Calculated properties

| compound | system | functional | remark | result |
|---|---|---|---|---|
| chlorine atom replacing aluminum at the Σ3 [11̄0](112) symmetric tilt grain boundary in RuAl of CsCl type | substituting on the most open Al site, one solute atom per 0.87 nm² | r2SCAN | not checked against measurements; the host has moments that may be an artifact | segregation energy from a substitutional site in bulk RuAl (negative if bound) -0.07 eV |
| Ti substituting for Ru at the coincidence interface of RuAl(110) with Ti-terminated TiN(111) | one solute atom per 1.64 nm², matched at 13:21 surface cells, rotated by 11.3°, TiN strained by 1.7% and -1.2% | PBEsol | not checked against measurements; an idealized interface, with no sites tried inside the TiN | segregation energy from a substitutional site in bulk RuAl (negative if bound) (most stable site) -0.05 eV |